Formula, System, Theory, Remark, Smallest pseudocubic lattice constant [angstrom], Second-longest pseudocubic lattice parameter [angstrom], Largest of the three pseudocubic cell lengths [angstrom]
tetragonal (P42/nmc) ZrO2 co-doped with 3.12 at.% Ba and 3.12 at.% W (cation basis), "fully relaxed, single Zr30BaWO64 SQS", r2SCAN+rVV10, not checked against measurements, 5.107, 5.116, 5.256
antipolar o-Hf0.5Zr0.5O2 (Pbca) with 6.25% of cation sites occupied by Sr and 6.25% by W, "fully relaxed, single Hf14Zr14Sr2W2O64 SQS", LDA, not checked against measurements, 4.997, 5.046, 5.199
polar orthorhombic (Pca21) Hf0.5Zr0.5O2 with Y on 12.5% of the cation sites and compensating vacancies on 3.12% of the O sites, "epitaxially strained to the (001) plane of the polar phase at -2% biaxial strain, in its own lowest-energy orientation, single Hf14Zr14Y4O62 SQS", LDA, not checked against measurements, 4.935, 5.091, 5.238
Zn-doped antipolar orthorhombic Pbca ZrO2 with 3.12% Zn on the cation sites and 1.56% charge-compensating O vacancies on the O sites, "epitaxially strained to the (001) plane of the polar phase at -2% biaxial strain, in its own lowest-energy orientation, single Zr31ZnO63 SQS", r2SCAN, not checked against measurements, 4.968, 5.174, 5.271
"C:HfO2 (antipolar Pbca, C on 1.56% of anion sites, compensating V_O on 1.56% of O sites)", fully relaxed Hf32CO62 supercell, LDA, not checked against measurements, 4.954, 5.023, 5.178
tetragonal (P42/nmc) ZrO2 with Ge on 6.25% of the cation sites and Ti on 6.25% of the cation sites, "stress-free, one quasi-random Zr28Ge2Ti2O64 cell", r2SCAN, not checked against measurements, 5.056, 5.069, 5.257
Na-substituted m-phase HfO2 (P21/c) with a Na cation fraction of 6.25% and a compensating O-vacancy fraction of 4.69%, "fully relaxed, single Hf30Na2O61 SQS", r2SCAN, not checked against measurements, 5.126, 5.178, 5.309
antipolar orthorhombic (Pbca) HfO2 with In on 6.25% of the cation sites and compensating vacancies on 1.56% of the O sites, "clamped to the polar phase's (001) plane at 0% biaxial strain, in its own lowest orientation, one quasi-random Hf30In2O63 cell", LDA, not checked against measurements, 4.987, 4.997, 5.184
polar orthorhombic (Pca21) Hf0.5Zr0.5O2 with Mg on 6.25% of the cation sites and compensating vacancies on 3.12% of the O sites, "epitaxially strained to the (001) plane of the polar phase at -2% biaxial strain, in its own lowest-energy orientation, single Hf15Zr15Mg2O62 SQS", PBEsol, not checked against measurements, 4.939, 5.110, 5.247
polar Pca2₁ orthorhombic ZrO2, "epitaxially strained to the (011) plane of the polar phase at -3% biaxial strain, in its own lowest-energy orientation", r2SCAN+rVV10, not checked against measurements, 5.071, 5.075, 5.113